First-principles data

When triclinic FeP4O11 (space group P-1, #2) is calculated with HSE, the calculated band gap Eg is 3.96 eV.
We ran r2SCAN+U on monoclinic calcium nickel ruthenium oxide CaNiRuO6 (space group C2, #5) and found that its calculated band gap Eg is 0.00 eV.
When rhombohedral ScHf3Mo8 intermetallic (space group R3m, #160) is calculated with r²SCAN, the calculated band gap Eg is 0.00 eV.
When CsKZrSe3 (space group C2/c) is calculated with r2SCAN+rVV10, the calculated band gap Eg is 1.91 eV.
We ran r²SCAN on tetragonal Ti4PtBi2 intermetallic (space group I4/mcm, #140) and found that its calculated band gap Eg is 0.00 eV.
When monoclinic potassium chromium sulfide KCr3S5 (space group C2/m, #12) is calculated with HSE, the calculated band gap Eg is 2.08 eV.
We ran HSE on Ba2PdF6 (space group Cmce) and found that its calculated band gap Eg is 4.10 eV.
We ran HSE on C9H19ClN2O2S2Si (space group Pc) and found that its calculated band gap Eg is 4.83 eV.